Calculated properties

crystal & space group & case & functional & remark & segregation energy to the dislocation for charge state 0, sign chosen so that positive means attraction [eV] \\
\hline
Si & Fd$\bar{3}$m & lead replacing silicon at the Frank partial dislocation bordering an inserted extra plane, Burgers vector 1/3⟨111⟩, line along ⟨110⟩, fault plane (111), core structure: 5/7 ring, with every atom fourfold, one defect per 15.4 Å of line & dielectric-dependent r²SCAN hybrid on r²SCAN geometries & the same calculation in r2SCAN missed its lab check & 0.87 \\